First-principles data

La3Ti3Al2C2 (space group Fmmm) was studied in DFT (r2SCAN) (remark: doubtful: the cell and its end members may not have kept one structure), where its mixing energy relative to Ti3AlC and La3AlC in the Pm-3m structure equals 279.1 meV/atom.